Compound, Space group, Method, Remark, Result
Rh3HoC, "Pm-3m, cubic", DFT-r2SCAN, -, "abs. cross section per particle volume (small sphere in water, 400–700 nm) 11 μm²/μm³; abs. cross section per particle volume (small sphere in water, 700–1350 nm) 3.6 μm²/μm³"
MoTiCrO6, "P42nm, tetragonal", r²SCAN+U, -, Curie point Tc 117 K; magnetic ordering temperature in the mean-field approximation 180 K; θCW 110 K; magnon band width 131 meV; spin-wave stiffness constant D 79 meV Å²; exchange stiffness coefficient 1.3 pJ/m
Pd3NiTi3As4, "Pm, monoclinic", DFT-r2SCAN, "metallic, and in good metals electrons carry most of the heat", Pugh's ductility index (B/G) 2.66; longitudinal speed of sound 5.23 km/s; shear sound velocity 2.62 km/s; average sound speed v_avg 2.94 km/s; Debye temperature (ΘD) 346 K; amorphous limit of the lattice thermal conductivity 0.91 W/m·K
MnCaO3, "R-3, rhombohedral", r²SCAN+U, -, in-plane (ab) electron effective mass 3.8 m_e; effective mass of electrons along the crystallographic c axis 46 m_e
Bi3Li2KS6, "C2/m, monoclinic", DFT-r2SCAN, -, electron effective mass m* 0.33 m_e
AgPSe4, "P-1, triclinic", r²SCAN+rVV10 shifted to the HSE06 gap, -, n(589 nm) at 34° from c 2.87; n(589 nm) at 22° from the b axis 2.73; real part of the refractive index at 589 nm with the electric field 54° off the a axis 3.42
NbNaRb2OF5, "I4mm, tetragonal", r²SCAN shifted to the HSE06 gap, -, absorption threshold for vertical transitions at α = 1 μm⁻¹ 3.71 eV; computed absorption onset relative to the band gap 0.46 eV; absorption threshold for vertical transitions at α = 10 μm⁻¹ 7.69 eV; absorption coefficient at 589 nm from direct transitions 0.00 per μm; photovoltaic efficiency limit of a 0.5 μm film from direct optical transitions 0.4 %
Rh4BaSb12, "Im-3, cubic", r²SCAN+rVV10, -, Ba-site Vzz 0.00 ×10²¹ V/m²; Rh-site Vzz -1.67 ×10²¹ V/m²; rhodium electric field gradient (EFG) asymmetry parameter 0.00; Sb-site Vzz -13.2 ×10²¹ V/m²; antimony electric field gradient (EFG) asymmetry parameter 0.46; absolute value of eQV_zz/h at the antimony nucleus 173 MHz
GaCrRh2, "Fm-3m, cubic", DFT-r2SCAN, -, occupation n_4p per Ga atom 2.2; Ga 4p-band center vs. EF (occupied states) -4.05 eV
In6Mg6La, "Immm, orthorhombic", DFT-r2SCAN, -, DOS at EF 0.32 per eV per atom
Au3HfSc2, "Cmmm, orthorhombic", DFT-r2SCAN, -, Bader volume averaged over Sc sites 11.1 Å3; Bader volume averaged over Hf sites 14.1 Å3; Bader volume averaged over Au sites 26.8 Å3
Mn3N, "Amm2, orthorhombic", DFT-r2SCAN, -, C11 257 GPa; C12 23.2 GPa; C13 15.9 GPa; C22 232 GPa; C23 60.0 GPa; C33 228 GPa
SnGa2Sr3Si, "Imm2, orthorhombic", DFT-r2SCAN, -, C44 24.8 GPa; C55 30.6 GPa; C66 36.1 GPa
PdScB4, "Pbam, orthorhombic", DFT-r2SCAN, -, occupation n_3d per Sc atom 1.7; Sc 3d-band center vs. EF (occupied states) -3.45 eV; occupation n_4d per Pd atom 8.9; Pd 4d-band center vs. EF (occupied states) -4.98 eV; occupation n_2p per B atom 2.6; B 2p-band center vs. EF (occupied states) -5.00 eV
tetragonal SnP, -, DFT-r2SCAN, -, 450 nm reflectance 63 %; 550 nm reflectance 51 %; 633 nm reflectance 43 %; 650 nm reflectance 41 %
Zr2VPd, P4/mmm, DFT-r2SCAN, -, average Zr Bader charge 1.00 e; average V Bader charge -0.46 e; average Pd Bader charge -1.53 e